- Ti(CH3)2Cp2 adsorbed on Si-terminated C49-TiSi2(021) (axes a < c < b): detailed balance with unit sticking on r2SCAN+rVV10//rev-vdW-DF2 (remark: the same calculation in rev-vdW-DF2 missed its lab check on binding energies) log10 of the desorption rate constant in s⁻¹ (200 °C) 3.9, log10 of the desorption rate constant in s⁻¹ (300 °C) 6.3, log10 of the desorption rate constant in s⁻¹ (400 °C) 8.0
- Si(001) surface with a 2×1 surface unit cell and Cl termination, reaction AsH3(g) + Cl* → AsH2* + HCl(g) (exchange with a surface group; the two bonds swap partners) at a surface Ge atom next to Ge, 2.36 nm² cell: HSE06-D3(BJ)//r2SCAN+rVV10 (remark: not checked against measurements) activation barrier (from the adsorbed state) 0.69 eV, transition-state energy (relative to the separated reactants) 0.50 eV, reverse barrier (from the adsorbed products) 0.49 eV
- TeZn [F-43m, cubic], $\mathrm{H_{i}}$ migration, path: the lowest for long-range travel, charge -1: DFT-PBEsol (remark: a rival form or path lies close; not checked against measurements) lowest principal value of the saddle's elastic dipole less the ground state's orientation average (positive if it expands the crystal) -5.6 eV, middle principal value of the saddle's elastic dipole less the ground state's orientation average (positive if it expands the crystal) -5.2 eV, highest principal value of the saddle's elastic dipole less the ground state's orientation average (positive if it expands the crystal) 8.4 eV
- amorphous Al$_{2}$O$_{3}$ with 7.2 OH/nm², reaction [C4H10N]* + MoO2Cl2 → Cl* + [C4H10N]MoO2Cl* at a full inhibitor layer of butylamine (bound by BuNH2 + OH* → C4H10N* + H2O; 3.6 per nm²), less one molecule per cell,, 1.11 nm² cell, gas at 10 Pa: transition-state theory on rev-vdW-DF2//r2SCAN+rVV10 (remark: not checked against measurements; an unconfirmed saddle; one patch of a glass that a learned potential made; other bonds change too; the slab has a lower form; with estimated vibrations) log10 of the rate constant of the reaction from the adsorbed state in s⁻¹ (400 °C) 3.8
- vacant O site in amorphous Ga–Zn oxide (Ga:Zn = 1:1), 162-atom sample no. 7: HISS + transition-state theory with r2SCAN prefactors (remark: a learned potential made the glass; not checked against measurements) activation energy of the defect's diffusivity (charge +2, 100 to 400 °C) 2.01 eV, log10 of the diffusivity's Arrhenius prefactor in cm²/s (charge +2, 100 to 400 °C) -0.7
- elementary step CH$_{2}$CHCH$_{2}$* + O* → CH$_{2}$CHCH* + OH* on Co(0001): harmonic transition-state theory on r2SCAN+rVV10//rev-vdW-DF2 (remark: the same calculation in rev-vdW-DF2 missed its lab check on barriers) log10 of the forward rate constant in s⁻¹ (200 °C, per site at unit coverages) 3.2, log10 of the forward rate constant in s⁻¹ (300 °C, per site at unit coverages) 4.9, log10 of the forward rate constant in s⁻¹ (400 °C, per site at unit coverages) 6.1, log10 of the backward rate constant in s⁻¹ (300 °C, per site at unit coverages) 6.5
- Si(111) covered by 1 ML H (one per top Si atom), etch step (*Si)SiH3 + H2O(g) → *SiH + SiH3(OH)(g) (H2O breaking the last Si-Si back bond), 1.15 nm² cell: ωB97M-V//r2SCAN+rVV10 (remark: not checked against measurements) adsorption energy before reaction (negative if bound) -0.13 eV, reaction energy (from the separated reactants to the separated products) -0.51 eV, reaction energy (from the separated reactants to the adsorbed products, before desorption) -0.74 eV, desorption energy of the gaseous product 0.23 eV
- polar orthorhombic (Pca21) Hf$_{0.5}$Zr$_{0.5}$O$_{2}$ with Sn on 6.25% of the cation sites, (001) film at -2% biaxial strain, one quasi-random Hf15Zr15Sn2O64 cell, single domain, axis 1 the long one and 3 along the polarization as counted from fluorite: DFT-PBEsol (remark: not checked against measurements) piezoelectric constant d33,f of a clamped film (along its normal) -2.34 pm/V
- Ru in place of one Si atom 1.9 Å below the Si-terminated NbSi2(10-12) surface: rev-vdW-DF2 (remark: this method missed its lab check on pure metals) substitution energy (Ru taken from solid Ru, Si returned to solid Si) 1.30 eV, segregation energy (from the like site 4.1 Å deep, negative if this site is favored) -0.57 eV
- Cu adatom on freestanding perfect graphene, biaxially stretched by 6%: HSE06+rVV10 on r2SCAN+rVV10 geometries (remark: not checked against measurements) barrier to pass through the sheet from where it lands 4.69 eV
- β-Si$_{3}$N$_{4}$(0001) with surface group densities of 6.0 nm⁻² for OH and 6.0 nm⁻² for NH, etch step (*N)2(*NH)Si(OH) + HF(g) → (*N)2SiF(OH)···*NH2 (HF adding across the Si-N back bond (to *NH)), 1.50 nm² cell: transition-state theory on HSE06-D3(BJ)//r2SCAN+rVV10 with a ωB97M-V cluster correction (remark: r2SCAN+rVV10 missed its lab check on barriers; the surface is metastable, as it has a lower form) log10 of the rate of crossing the barrier in s⁻¹ (from the gas at 1 Torr, per free site, 25 °C) -10.1, log10 of the rate of crossing the barrier in s⁻¹ (from the gas at 1 Torr, per free site, 250 °C) -4.8, log10 of the rate of crossing the barrier in s⁻¹ (from the gas at 1 Torr, per free site, 600 °C) -1.9, log10 of the rate constant of crossing the barrier in s⁻¹ (from the adsorbed state, 25 °C) -7.8, log10 of the rate constant of crossing the barrier in s⁻¹ (from the adsorbed state, 250 °C) 0.8, log10 of the rate constant of crossing the barrier in s⁻¹ (from the adsorbed state, 600 °C) 5.4
- Sn at the coincidence interface of Cu(111) with Ta-terminated rock-salt TaN(111), substituting on the most open Cu site, one solute atom per 0.72 nm², matched at 13:9 surface cells, rotated by 13.9°, TaN strained by -2.3% and -2.3%: DFT-r2SCAN (remark: not checked against measurements; an idealized interface, with no sites tried inside the TaN; the partner has distorted) segregation energy from a substitutional site in bulk Cu (negative if bound) -0.24 eV